Calculated properties

formula & space group & system & method & remark & result \\
\hline
cubic TaKO3 & Pm-3m & chromium-for-tantalum substitution, 25% Cr-doped & mBEEF & - & net spin moment of the cell 1 μB; largest spin moment on one atom 1.028 μB \\
Mo2SSe2Te & - & bromine-for-sulfur substitution in a sheet, 25% Br-doped & GGA-PBEsol & doubtful & net spin moment of the cell 0.500 μB; largest spin moment on one atom 0.138 μB \\
trigonal Zn3Cd2Mg3O8 & P3m1 & neutral magnesium vacancy (site 1 of 3), supercell size: 48 atoms & vdW-DF2 & - & net spin moment of the cell 2 μB; largest spin moment on one atom 0.250 μB \\
tetragonal Zr3GeO8 & I-42m & phosphorus-for-germanium substitution, site fraction 1/4 & r2SCAN+rVV10 & - & net spin moment of the cell 0.998 μB; largest spin moment on one atom 0.212 μB \\
cubic TlNaFr2F6 & Fm-3m & neutral francium vacancy, supercell size: 40 atoms & r2SCAN+D4 & - & net spin moment of the cell 1 μB \\
monoclinic Ga2In4P5As & Pm & neutral indium vacancy (site 1 of 4), supercell size: 24 atoms & DFT-LDA & doubtful: the moment doesn't fit the electron count, so bands are partly filled on this k-mesh & net spin moment of the cell 0.781 μB; largest spin moment on one atom 0.199 μB \\
trigonal Ga2In2SSe3 & P3m1 & neutral gallium vacancy (site 2 of 4), supercell size: 48 atoms & r2SCAN+D3(BJ) & doubtful: the moment doesn't fit the electron count, so bands are partly filled on this k-mesh & net spin moment of the cell 0.625 μB; largest spin moment on one atom 0.046 μB \\
Ga2S3 & - & zinc-for-gallium substitution (6-fold site) in a sheet, site fraction 1/16 & r2SCAN+rVV10 & doubtful & net spin moment of the cell 0.333 μB; largest spin moment on one atom 0.054 μB \\
monoclinic Ba3SSe2 & C2/c & neutral barium vacancy (site 2 of 2), supercell size: 36 atoms & DFT-LDA & doubtful: the moment doesn't fit the electron count, so bands are partly filled on this k-mesh & net spin moment of the cell 1.272 μB; largest spin moment on one atom 0.258 μB \\
tetragonal Pt3CoCa2Si4 & P-4m2 & neutral silicon vacancy (site 2 of 3), supercell size: 30 atoms & BEEF-vdW & doubtful & net spin moment of the cell 2.178 μB \\
CaTi2O4-type Al2MgO4 & - & carbon-for-oxygen substitution (next to 3 Al), 2.5% C-doped & r2SCAN+D3(BJ) & - & net spin moment of the cell 2 μB; largest spin moment on one atom 1.067 μB \\
Zn7S4Te3 & R3m & neutral Zn vacancy (site 3 of 7), 42-atom cell & GGA-PBEsol & doubtful: the moment doesn't fit the electron count, so bands are partly filled on this k-mesh & net spin moment of the cell 0.500 μB; largest spin moment on one atom 0.090 μB \\
monoclinic AlSeI & C2/m & bismuth-for-selenium substitution, site fraction 1/12 & r2SCAN+D3(BJ) & - & net spin moment of the cell 1 μB; largest spin moment on one atom 0.291 μB \\
triclinic SnCdCu2Se3Te & P1 & niobium-for-tin substitution, site fraction 1/5 & BEEF-vdW & doubtful: the moment doesn't fit the electron count, so bands are partly filled on this k-mesh & net spin moment of the cell 0.750 μB; largest spin moment on one atom 0.544 μB \\
cubic Ni2Y2O7 & Fd-3m & sulfur-for-oxygen substitution (next to 2 Ni), site fraction 1/28 & GGA-PBEsol & doubtful: the moment doesn't fit the electron count, so bands are partly filled on this k-mesh & net spin moment of the cell 3.318 μB; largest spin moment on one atom 0.588 μB \\
rhombohedral CaUO4 & R-3m & neutral calcium vacancy, supercell size: 24 atoms & optB86b-vdW+U & - & net spin moment of the cell 2 μB; largest spin moment on one atom 0.239 μB \\
rhombohedral Sb4Te3 & R-3m & manganese-for-antimony substitution (site 4 of 4), 12.5% Mn-doped & DFT-LDA & doubtful: the moment doesn't fit the electron count, so bands are partly filled on this k-mesh & net spin moment of the cell 4.386 μB; largest spin moment on one atom 3.843 μB \\
cubic CuBC4N4 & P-43m & bromine-for-boron substitution, site fraction 1/4 & r²SCAN & - & net spin moment of the cell 2 μB; largest spin moment on one atom 1.024 μB \\
As2Te3 & - & chlorine-for-tellurium substitution (3-fold site) in a sheet, 16.7% Cl-doped & HSE & doubtful & net spin moment of the cell 0.000 μB; largest spin moment on one atom 0.000 μB \\
chalcopyrite CdSiAs2 & I-42d & Fe substituting for Cd, 1 in 8 & r²SCAN & - & net spin moment of the cell 4 μB; largest spin moment on one atom 3.339 μB \\
geikielite (TiMgO3) & R-3 & cadmium-for-titanium substitution, 25% Cd-doped & r²SCAN & - & net spin moment of the cell 2 μB; largest spin moment on one atom 0.484 μB \\
γ-Ti3O5 & C2/c & chromium-for-titanium substitution (site 2 of 2), site fraction 1/12 & r²SCAN & - & net spin moment of the cell 0.028 μB; largest spin moment on one atom 2.471 μB \\
hexagonal YHBrI & P-6m2 & neutral yttrium vacancy (site 1 of 2), supercell size: 32 atoms & vdW-DF2 & doubtful: the moment doesn't fit the electron count, so bands are partly filled on this k-mesh & net spin moment of the cell 0.770 μB; largest spin moment on one atom 0.077 μB \\
triclinic Sr2B2S5 & P1 & phosphorus-for-sulfur substitution (site 5 of 5), site fraction 1/20 & GGA-PBEsol & - & net spin moment of the cell 1 μB; largest spin moment on one atom 0.233 μB \\
Ba2SiS4 & P21/m & Ga substituting for Si, 1 in 4 & DFT-LDA & doubtful & net spin moment of the cell 0.324 μB; largest spin moment on one atom 0.047 μB \\
hexagonal WO3 & P6/mmm & Mn substituting for W, 1 in 6 & WC & doubtful: the moment doesn't fit the electron count, so bands are partly filled on this k-mesh & net spin moment of the cell 1.444 μB; largest spin moment on one atom 1.553 μB \\
tetragonal Fe4YAs2 & P42/mnm & germanium-for-arsenic substitution, site fraction 1/8 & r²SCAN & doubtful & net spin moment of the cell 42.78 μB \\
rhombohedral IrCoF6 & R-3 & neutral fluorine vacancy, supercell size: 32 atoms & HISS & - & net spin moment of the cell 15 μB; largest spin moment on one atom 2.732 μB \\
AgNiSO4F & P-1 & neutral Ni vacancy (site 1 of 2), 32-atom cell & LAK & - & net spin moment of the cell 4 μB; largest spin moment on one atom 1.809 μB \\
triclinic GaInZnSe3Te & P1 & neutral gallium antisite on the tellurium site, supercell size: 35 atoms & r²SCAN & - & net spin moment of the cell 1 μB; largest spin moment on one atom 0.155 μB \\
monoclinic Zn3GeTe2F6 & C2 & neutral native fluorine interstitial, supercell size: 36 atoms & r²SCAN & - & net spin moment of the cell 1 μB; largest spin moment on one atom 0.438 μB \\
CrMn2SbO6 & P21/c & neutral Mn vacancy, 40-atom cell & r2SCAN+rVV10 & not the ground state & net spin moment of the cell 45 μB; largest spin moment on one atom 4.350 μB \\